Computed values

GGA-PBE gives the Ru-Ni compound RuNi (R3̄m) ((0001) biaxial strain, ε_∥ = +2%, ε_⊥ = 0) a mean distance to the closest neighbouring atom of 2.608 Å, a shortest bond length from Ru to its first coordination sphere of 2.608 Å and a longest center-to-vertex distance in the Ru coordination polyhedron of 2.672 Å.
GGA-PBE gives β-cristobalite silica (Fd3̄m) ((110) biaxial strain, ε_∥ = +2%, ε_⊥ = 0) a mean distance to the closest neighbouring atom of 1.636 Å, a shortest bond length from Si to its first coordination sphere of 1.633 Å and a longest center-to-vertex distance in the Si coordination polyhedron of 1.641 Å.
DFT-LDA predicts that BaSnO₃ (barium stannate) (Pm3̄m) (with the lattice vectors of BaPbO₃) has a mean distance to the closest neighbouring atom of 2.302 Å and a Sn-site bond length averaged over the 6 nearest neighbours of 2.126 Å.
GGA-PBEsol gives Rb4PtPdC4 (P-3m1) (on the lattice of Cs4PtPdC4) a mean distance to the closest neighbouring atom of 2.215 Å and a Rb-site bond length averaged over the 9 nearest neighbours of 3.503 Å.
PBE+D3(BJ) predicts that CdO (cadmium oxide) (Cmcm) (with the lattice vectors of HgO) has a mean distance to the closest neighbouring atom of 2.157 Å and a Cd-site bond length averaged over the 2 nearest neighbours of 2.164 Å.
GGA-PBE gives Cd4Se3S (P-43m) (+1% biaxial strain in the (001) plane, other dimensions held) a mean distance to the closest neighbouring atom of 2.642 Å, a shortest bond length from Se to its first coordination sphere of 2.695 Å and a longest center-to-vertex distance in the Se coordination polyhedron of 2.696 Å.
rev-vdW-DF2 predicts that TaWS4 (P-6m2) (on the lattice of TaWSe4) has a mean distance to the closest neighbouring atom of 2.480 Å and a S-site bond length averaged over the 3 nearest neighbours of 2.480 Å.
GGA-PBEsol gives orthorhombic zinc silicon nitride (Pna2₁) (uniaxial [001] strain of -3%, laterally clamped) a mean distance to the closest neighbouring atom of 1.803 Å, a shortest bond length from Zn to its first coordination sphere of 1.998 Å and a longest center-to-vertex distance in the Zn coordination polyhedron of 2.023 Å.